{"formula": "monoclinic Cu2InS2Se", "sg": "#9", "case": "Sb dopant on a Se site (Sb_Se), 1 out of 6", "xc": "r2SCAN", "electronic DOS in a window of about ±0.4 eV centered on the Fermi energy [states/eV per atom]": 0.436}
{"formula": "monoclinic Pd3PtSb", "sg": "#12", "case": "In dopant on a Pd site (In_Pd) (next to 6 Pd, 1 Pt and 5 Sb), 1 out of 18", "xc": "HSE06", "electronic DOS in a window of about ±0.4 eV centered on the Fermi energy [states/eV per atom]": 0.405}
{"formula": "trigonal Si2Ta", "sg": "#153", "case": "W dopant on a Si site (W_Si), 1 out of 18", "xc": "OFR2", "electronic DOS in a window of about ±0.4 eV centered on the Fermi energy [states/eV per atom]": 0.336}
{"formula": "CsCl-type CuPd", "case": "Ga dopant on a Cu site (Ga_Cu), with 12.5% gallium", "xc": "HSE12s", "electronic DOS in a window of about ±0.4 eV centered on the Fermi energy [states/eV per atom]": 0.176}
{"formula": "Cr3Si", "sg": "Pm-3n", "case": "Ag substituting for Si, 1 in 8", "xc": "OFR2", "electronic DOS in a window of about ±0.4 eV centered on the Fermi energy [states/eV per atom]": 0.682}
{"formula": "triclinic ordered PtSe1.8Te0.2", "sg": "#1", "xc": "LDA", "electronic DOS in a window of about ±0.4 eV centered on the Fermi energy [states/eV per atom]": 0.305}
{"formula": "hexagonal As2CuPdSr2", "sg": "#187", "case": "Ba dopant on a Sr site (Ba_Sr), 1 out of 8", "xc": "HSE06", "remark": "doubtful", "electronic DOS in a window of about ±0.4 eV centered on the Fermi energy [states/eV per atom]": 0.208}
{"formula": "orthorhombic Mo6VW5", "sg": "#71", "xc": "BLYP", "electronic DOS in a window of about ±0.4 eV centered on the Fermi energy [states/eV per atom]": 0.545}